RhCuS2 (space group R-3m) / HISS / calculated lowest direct band-gap energy E_dir 2.931 eV